Within harmonic transition-state theory on RPBE//rev-vdW-DF2, the elementary step CH2C(OH)CHCO* + * → CH2C(O)CHCO* + H* on Ru(0001) is found to have a log10 of the forward rate coefficient in s⁻¹ at 200 °C of 9.2, a log10 of the forward rate coefficient in s⁻¹ at 300 °C of 9.8, a log10 of the forward rate coefficient in s⁻¹ at 400 °C of 10.3, a base-10 logarithm of the per-site reverse rate constant in s⁻¹ at 300 °C and unit coverages of 4.3 and a log10 of the probability of reaction per surface impingement from the gas at 300 °C of 0.0.
the dissociation of SiHOC(CF3)(CHC(CF3)(O))* into hfac* and SiH* on the Ir(111) surface (hfac: hexafluoroacetylacetonate) was studied in harmonic transition-state theory on rev-vdW-DF2 (remark: this method missed its lab check on barriers), where its log10 of the forward rate coefficient in s⁻¹ at 200 °C equals 6.8, its log10 of the forward rate coefficient in s⁻¹ at 300 °C equals 8.0, its log10 of the forward rate coefficient in s⁻¹ at 400 °C equals 8.9 and its base-10 logarithm of the per-site reverse rate constant in s⁻¹ at 300 °C and unit coverages equals 10.0.
the reaction AlCl4* → AlCl3* + Cl* on Al-terminated Al3Ti(110) was studied in harmonic transition-state theory on RPBE//rev-vdW-DF2, where its log10 of the forward rate coefficient in s⁻¹ at 200 °C equals 12.3, its log10 of the forward rate coefficient in s⁻¹ at 300 °C equals 12.3, its log10 of the forward rate coefficient in s⁻¹ at 400 °C equals 12.3 and its base-10 logarithm of the per-site reverse rate constant in s⁻¹ at 300 °C and unit coverages equals 7.6.
SiF2N(CH3)2* -> SiFN(CH3)2* + F* on PtSi(011) with Si termination, in the b < a < c setting was studied in harmonic transition-state theory on RPBE//rev-vdW-DF2, where its log10 of the forward rate coefficient in s⁻¹ at 200 °C equals 3.2, its log10 of the forward rate coefficient in s⁻¹ at 300 °C equals 4.9, its log10 of the forward rate coefficient in s⁻¹ at 400 °C equals 6.2 and its base-10 logarithm of the per-site reverse rate constant in s⁻¹ at 300 °C and unit coverages equals 4.4.
Within harmonic transition-state theory on optB88-vdW//rev-vdW-DF2, the rearrangement of the cyclic adsorbate C(CH)CCCHCH to adsorbed CHCCHCHCC on the silicon-terminated (011) facet of IrSi in the b < a < c setting (remark: the same calculation in rev-vdW-DF2 missed its lab check on barriers; the barrier may be too low, as DFT didn't follow the whole path) is found to have a log10 of the forward rate coefficient in s⁻¹ at 200 °C of -5.8, a log10 of the forward rate coefficient in s⁻¹ at 300 °C of -2.4, a log10 of the forward rate coefficient in s⁻¹ at 400 °C of 0.0 and a log10(k_−1/s⁻¹), reverse step, T = 300 °C of 9.2.
SiF3CH3(ads) → SiF2CH3(ads) + F(ads) on Si-terminated tetragonal MoSi2(112) was studied in harmonic transition-state theory on rev-vdW-DF2 (remark: this method missed its lab check on barriers), where its log10 of the forward rate coefficient in s⁻¹ at 200 °C equals 1.6, its log10 of the forward rate coefficient in s⁻¹ at 300 °C equals 3.4, its log10 of the forward rate coefficient in s⁻¹ at 400 °C equals 4.7, its base-10 logarithm of the per-site reverse rate constant in s⁻¹ at 300 °C and unit coverages equals -2.6 and its log10 of the probability of reaction per surface impingement from the gas at 300 °C equals -9.7.
the reaction CH3C(CH)O* → CH3CCH* + O* on Al/Co-terminated CoAl(110) was studied in harmonic transition-state theory on RPBE//rev-vdW-DF2, where its log10 of the forward rate coefficient in s⁻¹ at 200 °C equals 7.9, its log10 of the forward rate coefficient in s⁻¹ at 300 °C equals 8.8, its log10 of the forward rate coefficient in s⁻¹ at 400 °C equals 9.4 and its base-10 logarithm of the per-site reverse rate constant in s⁻¹ at 300 °C and unit coverages equals 1.2.
Within harmonic transition-state theory on rev-vdW-DF2, the reaction TiH(N(CH3)2)2Cl* → Ti(N(CH3)2)2Cl* + H* on Al-terminated γ-TiAl(110) (remark: this method missed its lab check on barriers) is found to have a log10 of the forward rate coefficient in s⁻¹ at 200 °C of 10.4, a log10 of the forward rate coefficient in s⁻¹ at 300 °C of 10.9, a log10 of the forward rate coefficient in s⁻¹ at 400 °C of 11.2 and a base-10 logarithm of the per-site reverse rate constant in s⁻¹ at 300 °C and unit coverages of 9.8.
Within harmonic transition-state theory on optB88-vdW//rev-vdW-DF2, the reaction PF* → F* + P* on Si-terminated Mo3Si(110) (remark: the same calculation in rev-vdW-DF2 missed its lab check on barriers) is found to have a log10 of the forward rate coefficient in s⁻¹ at 200 °C of 12.7, a log10 of the forward rate coefficient in s⁻¹ at 300 °C of 12.7, a log10 of the forward rate coefficient in s⁻¹ at 400 °C of 12.7 and a base-10 logarithm of the per-site reverse rate constant in s⁻¹ at 300 °C and unit coverages of 1.1.
the reaction BHBr* → BH* + Br* on Mo(110) was studied in harmonic transition-state theory on r²SCAN+rVV10//rev-vdW-DF2 (remark: the same calculation in rev-vdW-DF2 missed its lab check on barriers), where its log10 of the forward rate coefficient in s⁻¹ at 200 °C equals 11.7, its log10 of the forward rate coefficient in s⁻¹ at 300 °C equals 11.8, its log10 of the forward rate coefficient in s⁻¹ at 400 °C equals 11.9 and its base-10 logarithm of the per-site reverse rate constant in s⁻¹ at 300 °C and unit coverages equals 2.9.
Within harmonic transition-state theory on r²SCAN+rVV10//rev-vdW-DF2, cleavage of iodine from surface-bound SiI3CH3, with SiI2CH3 and I both staying adsorbed, on C54-TiSi2(111) terminated by silicon (remark: the same calculation in rev-vdW-DF2 missed its lab check on barriers) is found to have a log10 of the forward rate coefficient in s⁻¹ at 200 °C of 8.9, a log10 of the forward rate coefficient in s⁻¹ at 300 °C of 9.6, a log10 of the forward rate coefficient in s⁻¹ at 400 °C of 10.0, a base-10 logarithm of the per-site reverse rate constant in s⁻¹ at 300 °C and unit coverages of 0.9 and a log10 of the probability of reaction per surface impingement from the gas at 300 °C of -2.4.
Within harmonic transition-state theory on rev-vdW-DF2, the reaction CH2C* → CH2* + C* on Ni/Si-terminated NiSi(010) (axes b < a < c) (remark: this method missed its lab check on barriers) is found to have a log10 of the forward rate coefficient in s⁻¹ at 200 °C of -6.0, a log10 of the forward rate coefficient in s⁻¹ at 300 °C of -2.6, a log10 of the forward rate coefficient in s⁻¹ at 400 °C of -0.3 and a base-10 logarithm of the per-site reverse rate constant in s⁻¹ at 300 °C and unit coverages of -0.6.
the elementary step CHC* + * → C2* + H* on Rh(211) was studied in harmonic transition-state theory on RPBE//rev-vdW-DF2, where its log10 of the forward rate coefficient in s⁻¹ at 200 °C equals 2.5, its log10 of the forward rate coefficient in s⁻¹ at 300 °C equals 4.5, its log10 of the forward rate coefficient in s⁻¹ at 400 °C equals 5.8 and its base-10 logarithm of the per-site reverse rate constant in s⁻¹ at 300 °C and unit coverages equals 7.3.
the reaction CH3N(CH2)CH3* → CH3N(CH)CH3* + H* on Co(0001) was studied in harmonic transition-state theory on RPBE//rev-vdW-DF2, where its log10 of the forward rate coefficient in s⁻¹ at 200 °C equals 7.5, its log10 of the forward rate coefficient in s⁻¹ at 300 °C equals 8.5, its log10 of the forward rate coefficient in s⁻¹ at 400 °C equals 9.2 and its base-10 logarithm of the per-site reverse rate constant in s⁻¹ at 300 °C and unit coverages equals 7.7.
Within harmonic transition-state theory on optB88-vdW//rev-vdW-DF2, Ti(NH2)Br2* dissociation into TiBr2* and NH2* on the N/Ti-terminated TiN(100) surface (remark: the same calculation in rev-vdW-DF2 missed its lab check on barriers) is found to have a log10 of the forward rate coefficient in s⁻¹ at 200 °C of -1.4, a log10 of the forward rate coefficient in s⁻¹ at 300 °C of 1.0, a log10 of the forward rate coefficient in s⁻¹ at 400 °C of 2.8 and a base-10 logarithm of the per-site reverse rate constant in s⁻¹ at 300 °C and unit coverages of 10.2.
Within harmonic transition-state theory on r²SCAN+rVV10//rev-vdW-DF2, the reaction NH3* + Cl* → NH2* + HCl* on Si-terminated NbSi2(10-12) (remark: the same calculation in rev-vdW-DF2 missed its lab check on barriers) is found to have a 200 °C forward rate constant per site at unit coverages, log10(k/s⁻¹) of -0.9, a 300 °C forward rate constant per site at unit coverages, log10(k/s⁻¹) of 1.6, a 400 °C forward rate constant per site at unit coverages, log10(k/s⁻¹) of 3.3 and a base-10 logarithm of the per-site reverse rate constant in s⁻¹ at 300 °C and unit coverages of 7.3.